Relaxed structures from a DFT study of Si on C's site next to vanadium (V, which isn't a vacancy) on Si's site in SiC (P63mc); 4H polytype

They can include metastable forms, forms that only their symmetry keeps from distorting, and reference structures, such as a clean host or a free molecule. Many lattices were held, and may come from another functional. Learned potentials proposed many of the starting structures, and made any amorphous part.

A supercell with the defect (47 C, 48 Si and 1 V atoms, net moment 1 μB), relaxed in r2SCAN:
96
Lattice="9.2337 5.3311 0 -9.2337 5.3311 0 0 5.3311 10.0772" pbc="T T T"
Si 1.565 2.674 0.001
Si 6.129 5.292 0.006
Si -3.095 5.353 0
Si 0.017 5.359 0.001
Si -4.619 7.994 0
Si 1.54 7.995 0
Si 4.593 8.006 0.001
Si 0.024 10.624 0.006
Si -1.535 2.655 1.597
C 1.613 2.667 1.889
C -6.152 5.328 1.888
C 3.074 5.328 1.888
C 6.119 5.265 1.895
C -3.114 5.394 1.894
C 0.037 5.396 1.894
C -4.616 7.994 1.89
C -1.54 8 1.892
C 1.537 7.995 1.89
C 4.543 7.998 1.888
C 0.035 10.597 1.895
Si -4.619 4.442 2.519
Si 1.543 4.443 2.519
Si 4.591 4.413 2.521
Si -1.538 4.625 2.548
Si -6.121 7.1 2.517
Si -3.087 7.142 2.525
Si 0.01 7.143 2.526
Si 3.045 7.1 2.517
Si 1.565 9.744 2.521
Si -1.539 9.767 2.527
Si 0.165 1.687 2.556
Si 5.993 7.018 2.553
C 1.541 4.438 4.412
C -1.538 4.468 4.43
C -6.15 7.1 4.41
C -3.075 7.117 4.429
C -0.001 7.118 4.429
C 3.074 7.1 4.41
C 6.131 7.098 4.43
C -4.624 9.767 4.415
C -1.538 9.776 4.429
C 1.548 9.767 4.415
C 4.617 9.768 4.411
C 0.029 12.428 4.432
Si -3.089 5.334 5.034
Si 0.011 5.334 5.035
Si 3.076 5.329 5.039
Si -7.682 7.995 5.045
Si -4.625 7.994 5.035
Si 1.548 7.994 5.034
Si 4.606 7.995 5.043
Si 7.696 7.996 5.001
Si -3.087 10.664 5.037
Si 0.011 10.664 5.037
Si 3.081 10.66 5.039
Si -1.539 8.003 5.061
C 0.019 5.319 6.914
C -4.64 7.989 6.91
C 1.561 7.99 6.911
C 4.611 7.999 6.924
C 6.135 10.649 6.912
C -6.157 10.663 6.927
C -3.085 10.683 6.908
C 0.006 10.684 6.908
C 3.077 10.662 6.927
C -1.539 13.329 6.906
C 1.544 13.331 6.925
C -1.541 8.006 6.998
Si -1.541 6.139 7.51
Si -3.159 8.933 7.533
Si 0.078 8.933 7.53
Si -1.54 11.556 7.549
Si 1.542 6.222 7.56
Si -6.167 8.89 7.563
Si 3.087 8.89 7.563
Si 6.151 8.872 7.552
Si -4.625 11.561 7.558
Si 1.545 11.562 7.559
Si 4.611 11.553 7.56
Si 0.002 14.203 7.553
C -1.541 6.031 9.403
V -1.53 7.939 9.398
C 6.145 8.859 9.446
C -3.221 8.974 9.383
C 0.146 8.978 9.386
C -4.632 11.568 9.45
C -1.54 11.551 9.449
C 1.554 11.571 9.45
C 0.008 14.191 9.447
C 1.535 6.224 9.454
C -6.178 8.891 9.452
C 3.1 8.891 9.451
C 4.618 11.554 9.454
Si -6.155 10.663 10.075
Si 3.077 10.663 10.074
Si -1.539 13.325 10.073

A supercell with the defect (47 C, 48 Si and 1 V atoms, net moment 1 μB), relaxed in HSE06:
96
Lattice="9.2337 5.3311 0 -9.2337 5.3311 0 0 5.3311 10.0772" pbc="T T T"
Si 1.565 2.674 0.001
Si 6.129 5.292 0.007
Si -3.094 5.353 0
Si 0.017 5.358 0.001
Si -4.619 7.994 0
Si 1.539 7.995 0
Si 4.593 8.005 0
Si 0.025 10.624 0.007
Si -1.535 2.655 1.599
C 1.613 2.667 1.889
C -6.152 5.327 1.889
C 3.074 5.328 1.888
C 6.118 5.263 1.896
C -3.114 5.395 1.894
C 0.037 5.397 1.895
C -4.616 7.994 1.89
C -1.539 8.001 1.892
C 1.537 7.995 1.891
C 4.543 7.997 1.888
C 0.036 10.595 1.896
Si -4.619 4.442 2.519
Si 1.542 4.442 2.519
Si 4.59 4.412 2.521
Si -1.538 4.627 2.548
Si -6.12 7.099 2.517
Si -3.087 7.143 2.525
Si 0.01 7.144 2.526
Si 3.045 7.099 2.516
Si 1.566 9.743 2.521
Si -1.539 9.767 2.528
Si 0.167 1.685 2.556
Si 5.991 7.016 2.553
C 1.541 4.437 4.412
C -1.538 4.468 4.431
C -6.15 7.1 4.41
C -3.075 7.117 4.429
C -0.002 7.118 4.43
C 3.075 7.099 4.409
C 6.131 7.098 4.429
C -4.624 9.767 4.415
C -1.538 9.776 4.43
C 1.548 9.767 4.415
C 4.617 9.768 4.411
C 0.029 12.428 4.431
Si -3.089 5.334 5.034
Si 0.011 5.334 5.034
Si 3.076 5.329 5.038
Si -7.682 7.995 5.044
Si -4.626 7.994 5.034
Si 1.549 7.994 5.034
Si 4.606 7.994 5.043
Si 7.696 7.996 4.999
Si -3.088 10.664 5.036
Si 0.011 10.664 5.036
Si 3.081 10.66 5.038
Si -1.539 8.003 5.062
C 0.019 5.319 6.914
C -4.64 7.99 6.91
C 1.562 7.99 6.911
C 4.611 7.999 6.924
C 6.135 10.65 6.912
C -6.157 10.663 6.927
C -3.085 10.684 6.908
C 0.006 10.685 6.908
C 3.077 10.663 6.927
C -1.539 13.329 6.905
C 1.544 13.331 6.925
C -1.54 8.006 7.001
Si -1.541 6.138 7.508
Si -3.16 8.935 7.531
Si 0.08 8.936 7.529
Si -1.54 11.557 7.549
Si 1.543 6.222 7.56
Si -6.167 8.891 7.563
Si 3.087 8.89 7.563
Si 6.151 8.872 7.552
Si -4.625 11.562 7.559
Si 1.545 11.563 7.559
Si 4.61 11.553 7.56
Si 0.002 14.204 7.553
C -1.541 6.037 9.405
V -1.531 7.938 9.395
C 6.145 8.86 9.446
C -3.218 8.971 9.382
C 0.142 8.975 9.385
C -4.632 11.568 9.45
C -1.54 11.552 9.448
C 1.553 11.571 9.45
C 0.008 14.192 9.447
C 1.535 6.224 9.454
C -6.178 8.891 9.452
C 3.1 8.89 9.451
C 4.618 11.554 9.454
Si -6.154 10.662 10.075
Si 3.077 10.662 10.074
Si -1.539 13.326 10.074

A supercell with the defect (47 C, 48 Si and 1 V atoms, net moment 1 μB), relaxed in PBEsol:
96
Lattice="9.2337 5.3311 0 -9.2337 5.3311 0 0 5.3311 10.0772" pbc="T T T"
Si 1.563 2.671 0.004
Si -6.153 5.33 -0.001
Si 6.127 5.295 0.008
Si -3.092 5.352 0.004
Si 0.014 5.358 0.005
Si -4.619 7.994 0.002
Si 1.539 7.995 0.002
Si 4.595 8.003 0.003
Si 0.026 10.628 0.008
Si -1.535 2.659 1.543
C 1.609 2.669 1.89
C -6.153 5.328 1.889
C 3.074 5.329 1.889
C 6.123 5.267 1.896
C -3.114 5.392 1.896
C 0.036 5.394 1.897
C -4.615 7.995 1.891
C -1.54 8 1.892
C 1.537 7.996 1.892
C 4.546 7.999 1.889
C 0.031 10.6 1.896
Si -4.619 4.442 2.52
Si 1.543 4.443 2.52
Si 4.591 4.415 2.522
Si -6.122 7.1 2.519
Si -3.086 7.142 2.527
Si 0.008 7.144 2.528
Si 3.046 7.1 2.518
Si 1.564 9.746 2.522
Si -1.539 9.768 2.528
Si 0.156 1.693 2.555
Si -1.538 4.617 2.55
Si 6.001 7.023 2.552
C 1.542 4.438 4.412
C -1.538 4.465 4.431
C -6.151 7.1 4.411
C -3.073 7.116 4.429
C -0.002 7.117 4.43
C 3.076 7.1 4.41
C 6.135 7.101 4.429
C -4.622 9.768 4.416
C -1.538 9.776 4.43
C 1.547 9.768 4.416
C 4.616 9.768 4.411
C 0.026 12.431 4.431
Si -3.089 5.333 5.033
Si 0.012 5.334 5.034
Si 3.076 5.329 5.04
Si -7.683 7.995 5.046
Si -4.625 7.993 5.034
Si 1.548 7.994 5.034
Si 4.607 7.995 5.044
Si 7.696 7.997 5.003
Si -3.086 10.665 5.036
Si 0.01 10.665 5.036
Si 3.08 10.66 5.04
Si -1.539 8.004 5.065
C 0.02 5.319 6.914
C -4.641 7.986 6.911
C 1.562 7.987 6.912
C 4.611 7.998 6.925
C 6.133 10.648 6.912
C -6.156 10.662 6.928
C -3.083 10.685 6.909
C 0.005 10.685 6.909
C 3.076 10.661 6.929
C -1.539 13.329 6.907
C 1.543 13.331 6.926
C -1.541 8.009 6.997
Si -1.541 6.138 7.507
Si -3.16 8.932 7.531
Si 0.08 8.932 7.529
Si 1.542 6.221 7.562
Si -6.166 8.89 7.565
Si 3.086 8.889 7.565
Si 6.151 8.872 7.553
Si -4.625 11.56 7.56
Si -1.54 11.557 7.551
Si 1.544 11.561 7.56
Si 4.61 11.552 7.562
Si 0.002 14.204 7.555
V -1.53 7.937 9.344
C -1.542 6.038 9.405
C 6.145 8.861 9.447
C -3.214 8.969 9.386
C 0.139 8.974 9.389
C 0.008 14.193 9.448
C 1.537 6.223 9.456
C -6.176 8.89 9.454
C 3.098 8.889 9.453
C -4.63 11.566 9.451
C -1.54 11.552 9.451
C 1.552 11.569 9.451
C 4.616 11.553 9.455
Si 3.075 10.661 10.075
Si -1.539 13.327 10.075

A supercell with the defect (47 C, 48 Si and 1 V atoms, net moment 1 μB), relaxed in RPBE:
96
Lattice="9.2337 5.3311 0 -9.2337 5.3311 0 0 5.3311 10.0772" pbc="T T T"
Si 1.564 2.672 0.004
Si 6.127 5.293 0.008
Si -3.093 5.353 0.003
Si 0.015 5.36 0.004
Si -4.619 7.994 0.001
Si 1.539 7.995 0.002
Si 4.594 8.004 0.003
Si 0.026 10.626 0.008
Si -1.535 2.657 1.565
C 1.611 2.669 1.89
C -6.153 5.328 1.889
C 3.074 5.328 1.888
C 6.122 5.266 1.896
C -3.114 5.392 1.896
C 0.037 5.394 1.896
C -4.615 7.994 1.891
C -1.54 8.001 1.892
C 1.537 7.996 1.892
C 4.545 7.999 1.889
C 0.032 10.598 1.896
Si -4.619 4.442 2.52
Si 1.542 4.443 2.52
Si 4.591 4.415 2.522
Si -1.538 4.619 2.55
Si -6.122 7.099 2.519
Si -3.086 7.142 2.527
Si 0.008 7.144 2.528
Si 3.046 7.099 2.518
Si 1.565 9.746 2.523
Si -1.539 9.768 2.528
Si 0.159 1.691 2.556
Si 5.999 7.022 2.553
C 1.542 4.437 4.412
C -1.538 4.466 4.431
C -6.151 7.1 4.41
C -3.074 7.116 4.429
C -0.002 7.117 4.429
C 3.076 7.099 4.41
C 6.134 7.101 4.429
C -4.623 9.767 4.416
C -1.538 9.776 4.429
C 1.547 9.767 4.416
C 4.616 9.768 4.411
C 0.026 12.43 4.431
Si -3.089 5.333 5.033
Si 0.012 5.334 5.033
Si 3.076 5.329 5.04
Si -7.682 7.995 5.045
Si -4.625 7.993 5.034
Si 1.548 7.994 5.034
Si 4.606 7.995 5.044
Si 7.696 7.997 5.001
Si -3.087 10.665 5.036
Si 0.01 10.664 5.036
Si 3.081 10.659 5.04
Si -1.539 8.004 5.063
C 0.021 5.318 6.913
C -4.641 7.987 6.91
C 1.562 7.987 6.911
C 4.611 7.998 6.924
C 6.133 10.648 6.911
C -6.156 10.662 6.928
C -3.084 10.685 6.908
C 0.005 10.685 6.908
C 3.077 10.662 6.928
C -1.539 13.329 6.906
C 1.543 13.331 6.926
C -1.541 8.008 6.994
Si -1.541 6.138 7.506
Si -3.16 8.932 7.53
Si 0.08 8.933 7.528
Si 1.542 6.221 7.562
Si -6.167 8.89 7.565
Si 3.087 8.889 7.565
Si 6.151 8.872 7.553
Si -4.625 11.56 7.56
Si -1.54 11.557 7.551
Si 1.544 11.562 7.56
Si 4.61 11.552 7.562
Si 0.002 14.203 7.554
C -1.542 6.029 9.404
V -1.529 7.937 9.364
C 6.145 8.859 9.446
C -3.22 8.973 9.385
C 0.146 8.978 9.388
C -1.54 11.551 9.45
C 0.008 14.192 9.447
C 1.535 6.224 9.455
C -6.177 8.89 9.454
C 3.099 8.89 9.453
C -4.631 11.567 9.451
C 1.553 11.571 9.451
C 4.617 11.554 9.455
Si -6.154 10.662 10.076
Si 3.076 10.662 10.075
Si -1.539 13.327 10.074
